First-principles data

- Ge₂Sb₂SeTe₄ [#8], -4.5% equibiaxial strain in (010): MACE-MPA-0 (machine-learned potential) energy relative to the unstrained structure 17.16 meV per atom, average of the two in-plane principal stresses (tension taken as positive) -2.612 GPa